Computed values

- CaMn₂Bi₂ (I4/mmm), P = 0.5 GPa: HSE06 hybrid DFT total magnetic moment per atom 0.00 Bohr magnetons per atom
- SrMn₂Sb₂ (P3̄m1): PBEsol+SOC (remark: not the ground state) total magnetic moment per atom 1.34 Bohr magnetons per atom
- VRuNiAu (Pmmm), constrained to the VRuPtAu lattice: DFT-LDA total magnetic moment per atom 0.08 Bohr magnetons per atom
- NbIrCoAl (F4̄3m): optB86b-vdW+SOC total magnetic moment per atom 0.49 Bohr magnetons per atom